## reaction Ru(dmbd)(CO)3* → Ru(dmbd)(CO)2* + CO* on Ru(0001) precovered with 7.5 O per nm², 1.59 nm² cell, dmbd: 2,3-dimethylbutadiene
harmonic transition-state theory on optB88-vdW//rev-vdW-DF2 results
remark: the same calculation in rev-vdW-DF2 missed its lab check on clean surfaces' barriers; may be too fast, as any rise to the separated fragments isn't counted
common logarithm of the reaction probability per surface collision from the gas phase at 300 °C, layer blocking not included: 0.0

## formation of 2 N* from surface-bound N2 on the (110) facet of Mo with NH already adsorbed at an areal density of 7.1 nm⁻², in-plane cell area 1.12 nm²
harmonic transition-state theory on RPBE//rev-vdW-DF2 results
remark: the layer has a lower arrangement that the search missed; the layer rearranges into a higher form than its reference, and a lower one may exist; the search may have missed a lower arrangement of the layer; any barrier to entering the layer is left out
common logarithm of the reaction probability per surface collision from the gas phase at 300 °C, layer blocking not included: -8.0

## reaction Ir(EtCp)(chd)* → Ir(cyclo[CH2CHCHCHCHCH])(EtCp)* + H* on Ir(111) precovered with 7.4 O per nm², 1.61 nm² cell, chd: 1,3-cyclohexadiene
harmonic transition-state theory on rev-vdW-DF2 results
remark: this method missed its lab check on clean surfaces' barriers; any barrier to entering the layer is left out; may be too fast, as any rise to the separated fragments isn't counted
common logarithm of the reaction probability per surface collision from the gas phase at 300 °C, layer blocking not included: 0.0

## the reaction NH3* → NH2* + H* on Rh(111) precovered with 1.9 acac per nm², 1.57 nm² cell, acac: acetylacetonate
harmonic transition-state theory on rev-vdW-DF2 results
remark: this method missed its lab check on clean surfaces' barriers; any barrier to entering the layer is left out
common logarithm of the reaction probability per surface collision from the gas phase at 300 °C, layer blocking not included: -3.7

## SiF2(ads) → SiF(ads) + F(ads) on TiSi2(111) (C54 phase, Si termination, Si precoverage 17.6 nm⁻²), in-plane cell area 1.36 nm²
harmonic transition-state theory on rev-vdW-DF2 results
remark: this method missed its lab check on clean surfaces' barriers; the layer has a lower arrangement that the search missed; the barrier may be far too high, as the path may not begin at the reactant's lowest pose; the surface itself rearranges; the layer rearranges into a lower form than its reference; the search may have missed a lower arrangement of the layer
log10 of the reaction probability per incident gas molecule at 300 °C: 0.0

## reaction Si2H6* → 2 SiH3* on Si-terminated tetragonal MoSi2(112) precovered with 16.9 Si per nm², in-plane cell area 1.24 nm²
harmonic transition-state theory on optB88-vdW//rev-vdW-DF2 results
remark: the same calculation in rev-vdW-DF2 missed its lab check on clean surfaces' barriers; the layer has a lower arrangement that the search missed; the surface itself rearranges; counts from the reactant's rearranged layer
log10 of the reaction probability per incident gas molecule at 300 °C: -6.6

## reaction Cu(acac)2* → Cu(CH3C(O)CHC(CH2)O)(acac)* + H* on Al-terminated θ-CuAl2(001) precovered with 1.1 acac per nm², 1.83 nm² cell, acac: acetylacetonate
harmonic transition-state theory on r²SCAN+rVV10//rev-vdW-DF2 results
remark: the same calculation in rev-vdW-DF2 missed its lab check on clean surfaces' barriers; may be too fast, as any rise to the separated fragments isn't counted
common logarithm of the reaction probability per surface collision from the gas phase at 300 °C, layer blocking not included: 0.0

## reaction Ni(iPr-amd)2* → Ni(CH3CH(CH2)NC(CH3)NCH(CH3)CH3)(iPr-amd)* + H* on Al/Ni-terminated NiAl(110) precovered with 2.4 CH3 per nm², 1.64 nm² cell, iPr-amd: N,N'-diisopropylacetamidinate
harmonic transition-state theory on RPBE//rev-vdW-DF2 results
remark: any barrier to entering the layer is left out; may be too fast, as any rise to the separated fragments isn't counted
common logarithm of the reaction probability per surface collision from the gas phase at 300 °C, layer blocking not included: -35.0

## splitting of CH3OH* into CH3* and OH* on the scandium/silicon-terminated (010) face of ScSi (c the shortest axis, b the longest)
harmonic transition-state theory on RPBE//rev-vdW-DF2 results
log10 of the reaction probability per incident gas molecule at 300 °C: -6.9